Task: estimate the r2SCAN result for AlBN2 (P-4m2) (+1.5% shear strain between [100] and [001]).
Answer: energy relative to the unstrained cell 1.285 meV/atom and shear stress 3.402 GPa

Q: What does LDA give for MgZnCdSnSe4 (I-4)?
A: The mean electron mass is 0.53 electron masses.

Q: What does WC give for Ca2RuZn3 (R-3m)?
A: The density of states within about 0.4 eV of the Fermi level is 0.513 states/eV per atom.

Q: What does HSE06 give for Zn2Ga2O5 (R3m) (remark: without LO-TO splitting)?
A: The top optical phonon is 681 cm⁻¹.

Task: estimate the PBEsol result for theta-manganese mononitride (under biaxial strain of +0.8% in the (001) plane).
Answer: net moment 0.0 μB per atom

Q: What does PBEsol give for Y2In2GaN5 (R-3m)?
A: The energy of formation is -0.7 eV per atom.

Task: estimate the HSE06 result for In4BSb5 (Imm2).
Answer: energy of formation 0.0 eV per atom

Task: estimate the MS1 result for PdNiSb (F-43m).
Answer: density of states within about 0.2 eV of the Fermi level 0.618 states/eV per atom and mean Fermi velocity 7.012 10⁵ m/s

Q: What does rigid-ion Morse (force field) give for BaMg2O3 (Immm) (at a pressure of 4 GPa)?
A: The volume is 13 Å³ per atom.

Q: What does MS1 give for Nb2ZnGa5 (Cmmm)?
A: The calculated band gap is 0.0 eV.

Q: What does PBEsol give for NaLuSb2O6 (R3) (remark: doubtful: two programs disagree under PBEsol)?
A: The static permittivity is 23.

Q: What does revTPSS give for ZrTiNbN3 (P3m1) (remark: doubtful: it includes the strain energy of another functional's geometry)?
A: The energy of formation is -1.5 eV per atom.

Task: estimate the r2SCAN result for LaTi2Ge4 (I4/mmm).
Answer: volume 19 Å³ per atom

Q: What does PBEsol give for ordered In0.2Al0.8P0.2As0.8 (R3m) (-1.5% [0001] uniaxial strain)?
A: The volume is 23 Å³ per atom.

Task: estimate the BEEF-vdW result for W2SeS2Te (Cm) (-1% uniaxial strain along [001]).
Answer: calculated band gap 0.6 eV

Q: What does SevenNet-l3i5 (machine-learned potential) give for ordered Na0.5Li0.5O (P-6m2)?
A: The elastic constant C11 is -122.9 GPa, the elastic constant C12 is 359.0 GPa, the elastic constant C13 is -2.73 GPa, the elastic constant C33 is 105.2 GPa and the elastic constant C44 is -9.51 GPa.

Task: estimate the HSE06 result for PdNiGa (P4/nmm).
Answer: calculated band gap 0.0 eV

Q: What does HSE06 give for TaVWRu (P4mm)?
A: The calculated band gap is 0.0 eV.

Q: What does HISS give for La3As2Se (Immm)?
A: The lowest optical phonon at the zone centre (negative if imaginary) is 90.44 cm⁻¹.

Task: estimate the Stillinger-Weber (force field) result for ordered Hg0.75Zn0.25Se0.25Te0.75 (Pmm2).
Answer: volume 31 Å³ per atom

Task: estimate the MS2 result for BeCd4Se5 (I-4) (constrained to the BeHg4Se5 lattice).
Answer: calculated band gap 1.3 eV

Q: What does PET-OMat-S (machine-learned potential) give for TiSiC2 (P-4m2) (remark: without LO-TO splitting)?
A: The top optical phonon is 731 cm⁻¹.

Q: What does r2SCAN give for vacancy-ordered double perovskite cesium hexabromozirconate?
A: The lowest optical phonon at the zone centre (negative if imaginary) is 30.08 cm⁻¹, the mean electronic relative permittivity is 3.218, the long-wavelength refractive index (mean over directions) is 1.794 and the birefringence (extraordinary less ordinary index) is 0.000.

Task: estimate the SevenNet-0 (machine-learned potential) result for YZnSn2 (P4/nmm).
Answer: energy of formation -0.5 eV per atom

Q: What does TPSS give for Sc2MnNbO7 (Cm)?
A: The net moment is 0.4 μB per atom.

Q: What does BEEF-vdW give for AlSBr (Pmn21) (constrained to the GaSBr lattice)?
A: The lowest optical phonon at the zone centre (negative if imaginary) is 44.91 cm⁻¹.

Q: What does PBEsol give for CaNbNO2 (I4cm)?
A: The elastic constant C33 is 233.2 GPa, the elastic constant C44 is 20.54 GPa, the highest zone-centre vibration of the computed cell is 912.8 cm⁻¹ and the Poisson's ratio (Hill average) is 0.343.

Q: What does r2SCAN give for SrYAl4 (I-4m2)?
A: The density of states within about 0.2 eV of the Fermi level is 0.619 states/eV per atom.

Task: estimate the PBEsol result for WRuIrCo (Pmmm).
Answer: lowest optical phonon at the zone centre (negative if imaginary) 98.38 cm⁻¹, electron-phonon coupling constant λ 0.259 and electrons' mean free path at 300 K 12.85 nm

Task: estimate the r2SCAN result for Ag2PtF6 (R-3) (+2.25% shear strain between [1-100] and [0001]).
Answer: lowest optical phonon at the zone centre (negative if imaginary) 46.04 cm⁻¹, mean electronic relative permittivity 3.050 and long-wavelength refractive index (mean over directions) 1.746

Task: estimate the r2SCAN result for Sr2AgAl (Amm2).
Answer: resistivity at 300 K 35 μΩ cm

Task: estimate the r2SCAN result for half-Heusler TiIrAs (F-43m).
Answer: mean electron mass 0.24 electron masses